Computed values

compound	case	theory	remark	O K-edge absorption threshold (taken at a cross-section of 0.25 Mb) [eV]	center of gravity of the O K-edge absorption from 528 to 548 eV [eV]	energy position of peak 1 of 2 in the O K-edge X-ray absorption near-edge structure [eV]	O K-edge photoabsorption peak location (no. 2 of 2) [eV]
amorphous ternary oxide containing indium and gallium in a mole ratio of 1 to 1	O atom (of a hydroxyl; neighbours Ga at 1.92 Å (which has 5 O), In at 2.21 Å (6 O), In at 2.52 Å (6 O); H at 0.969 Å; 0.97 Å from the defect) at interstitial H (charge +1; as a hydroxyl; nearest metals Ga at 2.4 Å, In at 2.6 Å, Ga at 2.9 Å, In at 3.0 Å and In at 3.2 Å), spectrum broadened by 1 eV, photon energies calibrated using the experimental ZnO peak	LAK with a full core hole on r2SCAN geometries	such values missed their lab check; a learned potential made the glass	533.87	539.45	535.4	539.2